Computed values

KAsO$_2$ (Ama2)
functional: HSE06 hybrid DFT
computed minimum direct energy gap: 5.32 eV
crystallographic density D$_x$: 3.31 g/cm³
E$_{compound}$ − E$_{competing}$ phases: 62 meV atom⁻¹

Cu$_2$CdSiSe$_4$ (Pmn2$_1$)
functional: r2SCAN meta-GGA
hole effective mass in the heaviest direction: 1.94 m₀
VB1–VB2 splitting at the VBM: 0.13 eV
closest approach in energy of the next band to the lowest conduction band in the vicinity of the CBM: 0.70 eV
minimum splitting between the top two valence bands near the VBM: 0.04 eV
splitting between the spin-up and spin-down conduction band minima: 0.00 eV
magnitude of the exchange splitting of the valence band edge: 0.00 eV

CaTiN$_2$ (Pmmn)
functional: HSE06 hybrid DFT
computed minimum direct energy gap: 1.92 eV
crystallographic density D$_x$: 3.61 g/cm³

SrAl$_2$O(BO$_3$)$_2$ (R32)
functional: r2SCAN meta-GGA
total (electronic + ionic) dielectric constant: 5.3